Formula; Space group; Theory; Remark; Result
ZrVS8; P422; SevenNet-l3i5 (machine-learned potential); -; "elastic tensor component C44 25.39 GPa; max. Γ phonon freq. (computed cell) 312.3 cm⁻¹"
Ti2HfCN2; I4/mmm; PET-OMAD-S (machine-learned potential); -; elastic tensor component C44 135.3 GPa
ScMo2Ga4; I4/mmm; MACE-MPA-0 (machine-learned potential); -; elastic tensor component C44 42.88 GPa
NaLiTaNbO6; R3; SevenNet-0 (machine-learned potential); -; "elastic tensor component C44 42.17 GPa; max. Γ phonon freq. (computed cell) 886.8 cm⁻¹; Hill-averaged Poisson ratio 0.281; polycrystalline P-wave velocity 5.400 km s⁻¹; polycrystalline shear wave velocity 2.982 km s⁻¹; Debye temperature (elastic) 434.4 K"
TiHfNbC3; P3m1; PET-MAD-S 1.6 (machine-learned potential); -; elastic tensor component C44 201.7 GPa
Zn2SeTe; P3m1; Stillinger-Weber (force field); -; elastic tensor component C44 28.30 GPa
RuNiGaAl; P4mm; PET-OMat-S (machine-learned potential); -; "elastic tensor component C44 88.91 GPa; Hill-averaged Poisson ratio 0.291; polycrystalline P-wave velocity 5.829 km s⁻¹; polycrystalline shear wave velocity 3.166 km s⁻¹; Debye temperature (elastic) 446.9 K"
LuSiGeNbO8; I-4m2; SevenNet-l3i5 (machine-learned potential); -; "elastic tensor component C44 81.17 GPa; max. Γ phonon freq. (computed cell) 987.1 cm⁻¹; energy relative to the composition-weighted average of LuSi2NbO8 and LuGe2NbO8 in their I-4m2 forms -1.049 meV/atom; Hill-averaged Poisson ratio 0.316; polycrystalline P-wave velocity 7.321 km s⁻¹; polycrystalline shear wave velocity 3.796 km s⁻¹"
CdHgZn2S4; P3m1; PET-OMAD-S (machine-learned potential); -; "elastic tensor component C44 20.15 GPa; Hill-averaged Poisson ratio 0.345; polycrystalline P-wave velocity 4.209 km s⁻¹; polycrystalline shear wave velocity 2.050 km s⁻¹; Debye temperature (elastic) 244.7 K"
LiAgO; I4/mmm; r2SCAN; -; "elastic tensor component C44 14.68 GPa; Hill-averaged Poisson ratio 0.344; polycrystalline P-wave velocity 4.417 km s⁻¹; polycrystalline shear wave velocity 2.151 km s⁻¹; Debye temperature (elastic) 304.6 K"
SrCaPBr; P4/mmm; PBEsol; doubtful; "elastic tensor component C44 16.59 GPa; Hill-averaged Poisson ratio 0.256; polycrystalline P-wave velocity 4.633 km s⁻¹; polycrystalline shear wave velocity 2.655 km s⁻¹; Debye temperature (elastic) 291.8 K"
Na2FeCdAs2; P-4m2; SevenNet-0 (machine-learned potential); -; elastic tensor component C44 7.60 GPa
Ag2HgSiTe4; I-42m; LDA; doubtful; "elastic tensor component C44 22.99 GPa; Hill-averaged Poisson ratio 0.371; polycrystalline P-wave velocity 3.348 km s⁻¹; polycrystalline shear wave velocity 1.516 km s⁻¹; Debye temperature (elastic) 164.1 K"
Cu6Zn; R-3m; PET-MAD-S 1.6 (machine-learned potential); -; "elastic tensor component C44 43.82 GPa; Hill-averaged Poisson ratio 0.327; polycrystalline P-wave velocity 4.648 km s⁻¹; polycrystalline shear wave velocity 2.355 km s⁻¹; Debye temperature (elastic) 345.5 K"
CdI2-type hafnium(IV) selenide; -; PET-OMat-S+D3(BJ) (machine-learned potential); -; "elastic tensor component C44 17.07 GPa; Hill-averaged Poisson ratio 0.207"
InAlS3; R32; PET-OMAD-S (machine-learned potential); -; "elastic tensor component C44 30.98 GPa; max. Γ phonon freq. (computed cell) 368.2 cm⁻¹; Hill-averaged Poisson ratio 0.322; polycrystalline P-wave velocity 5.803 km s⁻¹; polycrystalline shear wave velocity 2.973 km s⁻¹; Debye temperature (elastic) 368.5 K"
PtCu4; R-3m; PET-OMat-S (machine-learned potential); -; elastic tensor component C44 49.78 GPa
EuPbS2; R-3m; MACE-MPA-0 (machine-learned potential); -; "elastic tensor component C44 32.94 GPa; Hill-averaged Poisson ratio 0.291"